Simulation summary

| Crystal | Symmetry | Case | Functional | Result |
|---|---|---|---|---|
| Ba2 O6 Sn1 Ti1 | P4/mmm | -0.5% biaxial strain in the (001) plane | CHGNet 0.3.0 (machine-learned potential) | ΔE vs. the undeformed cell 0.601 meV/atom; mean biaxial stress (tension positive) -1.391 GPa |
| TaSi5C6 | P3m1 | +1% biaxial strain in the (0001) plane | PET-OMat-S (machine-learned potential) | ΔE vs. the undeformed cell 3.427 meV/atom; mean biaxial stress (tension positive) 4.816 GPa |
| B2 Co1 Fe2 Ni1 | Fmm2 | +2.25% biaxial strain in the (001) plane | PET-OMat-S (machine-learned potential) | ΔE vs. the undeformed cell 10.69 meV/atom; mean biaxial stress (tension positive) 8.204 GPa |
| Cl6 Ni1 Ru1 | - | sheet, +0.5% biaxial strain in its plane | PBEsol | ΔE vs. the undeformed cell 0.142 meV/atom; avg. in-plane σ_2D (tension > 0) 0.297 N/m |